Na2ThBr6 in No. 162 by MACE-MPA-0+D3(BJ) (machine-learned potential) => softest optical mode frequency at q = 0 (negative if unstable) 28.46 1/cm
SrZrP2O8 in No. 147 by r2SCAN => softest optical mode frequency at q = 0 (negative if unstable) -35.05 1/cm
MoRuCu in I4mm, on the lattice of TaRuCu by r2SCAN => near-Fermi-level density of states (DOS, window half-width ≈ 0.2 eV) 1.156 states/eV per atom, avg. Fermi velocity vF 2.159 10⁵ m/s, direction-averaged Drude plasma frequency 3.646 eV, Drude ħω_p (ab-plane component) 3.764 eV, Drude ħω_p (c-axis component) 3.400 eV, (ρλ)_avg over directions 10.57 10⁻¹⁶ Ω m²
Ga3AsSb2 in No. 115 by HSE06 => theoretical smallest valence-to-conduction band gap at the same k-point 0.643 eV
SrMgAuSi2 in No. 22 by AM05 => near-Fermi-level density of states (DOS, window half-width ≈ 0.4 eV) 0.235 states/eV per atom
stannite Ag2CdSnSe4 by optB86b-vdW => formation energy -0.3 eV per atom [observed: Ag2CdSnSe4 (orthorhombic, Cmc21): formation enthalpy = -300.8 kJ/mol (298 K, EMF)]
Rb2CdF2I2 in No. 139, -0.5% biaxial strain in the (001) plane by r2SCAN => atomic volume 29 Å³ per atom
MgCdSSe in No. 25, at 0.5 GPa by r2SCAN (remark: without LO-TO splitting) => highest Γ-point phonon frequency 340 1/cm
NbMo2Ir in Ama2 by PET-OMAD-S (machine-learned potential) => atomic volume 16 Å³ per atom
LuInGa in P-6m2 by HSE06 => formation energy -0.5 eV per atom
Sn7S5SeTe in R3m by MACE-MPA-0 (machine-learned potential) => formation energy -0.4 eV per atom
Al2S3 in C2/m, -3% biaxial strain in the (001) plane, other dimensions held by rVV10 => softest optical mode frequency at q = 0 (negative if unstable) 48.17 1/cm
MgCdZn2S4 in I-42m by PET-MAD-S 1.6+D3(BJ) (machine-learned potential) => softest optical mode frequency at q = 0 (negative if unstable) 76.96 1/cm, mean κ_lat (T = 300 K) 11.21 W/m·K, lattice thermal conductivity κ⊥ (normal to c) at room temperature 11.78 W/m·K, lattice thermal conductivity in the c direction at room temperature 10.09 W/m·K, lattice thermal conductivity (κxx + κyy + κzz)/3 at room temperature with one isotope per element 11.67 W/m·K
CdSiN2 in No. 122 by HSE06 => highest phonon frequency at q = 0 for the cell used in the calculation 928.6 1/cm
Na3BiS4 in No. 121, on the lattice of Ag3BiS4 by PET-MAD-S 1.6 (machine-learned potential) (remark: without LO-TO splitting) => highest Γ-point phonon frequency 358 1/cm
MgAg2GeSe4 in No. 82, -0.8% uniaxial strain along [100] by B1WC => theoretical smallest valence-to-conduction band gap at the same k-point 1.525 eV, energy difference ΔE with respect to the unstrained lattice 0.138 meV/atom, σ_uniaxial (tensile > 0) -0.207 GPa
GaIn2AlN4 in No. 82 by HSE06 => theoretical smallest valence-to-conduction band gap at the same k-point 2.079 eV
RbMgTeI in No. 156 by mBEEF => formation energy -1.3 eV per atom
AuPbAs in No. 156 by SevenNet-l3i5 (machine-learned potential) => C44 6.26 GPa, Poisson's ratio from the Hill-averaged bulk and shear moduli 0.441, polycrystalline longitudinal elastic wave velocity vl 2.392 km/s, S-wave velocity of the polycrystalline material 0.776 km/s, elastic Debye temperature θD 90.19 K
MgZrGa2 in No. 123 by PBEsol => room-temperature resistivity 9 μΩ·cm
PbZrP2O8 in No. 164 by r2SCAN => atomic volume 14 Å³ per atom
arsenopyrite-type iridium pernitride, +2.4% uniaxial strain along [010], other dimensions held by PBEsol => energy difference ΔE with respect to the unstrained lattice 13.42 meV/atom, σ_uniaxial (tensile > 0) 19.05 GPa
Al3B2As5 in No. 160, -1.2% biaxial strain in the (10-10) plane by PET-OMat-S (machine-learned potential) => atomic volume 19 Å³ per atom
A15 trivanadium silicide, +0.8% uniaxial strain along [111] by AM05 => near-Fermi-level density of states (DOS, window half-width ≈ 0.2 eV) 1.530 states/eV per atom, energy difference ΔE with respect to the unstrained lattice 0.235 meV/atom, σ_uniaxial (tensile > 0) 1.127 GPa
SnGe3Si8 in P3m1 by r2SCAN => theoretical smallest valence-to-conduction band gap at the same k-point 0.610 eV
FeB-type MnB in Pnma, +2% biaxial strain in the (100) plane by PBEsol => near-Fermi-level density of states (DOS, window half-width ≈ 0.2 eV) 0.543 states/eV per atom, spin polarisation of the electronic states near the Fermi level 29.84 %, highest spin moment of any atom 1.812 Bohr magnetons, energy difference ΔE with respect to the unstrained lattice 10.83 meV/atom, mean in-plane stress σ∥ (positive = tensile) 10.72 GPa
EuAg2Si2 in No. 139 by PBEsol (remark: without LO-TO splitting) => highest Γ-point phonon frequency 450 1/cm
Pb3CdSe4 in C2/m, -0.75% biaxial strain in the (010) plane by GFN1-xTB (tight binding) => atomic volume 25 Å³ per atom
TiV4W in No. 216 by PBEsol+DMFT => max. long-lived d moment (PM state) 0.191 Bohr magnetons, maximum instantaneous local moment of a d shell 1.872 Bohr magnetons, mass enhancement factor 1.179
NiPtF6 in No. 148, -0.75% biaxial strain in the (10-10) plane by PBEsol => net spin moment 0.2 μ_B/atom [observed: unstrained NiPtF6 (LiSbF6 type, R-3): saturation moment per atom = 0.136 μB (4.2 K, magnetization vs 1/H)]
Pt10PdAu in No. 12 by PET-OMat-S (machine-learned potential) => atomic volume 16 Å³ per atom
Cs3TlF4 in No. 160 by optB88-vdW => bulk modulus B 31 GPa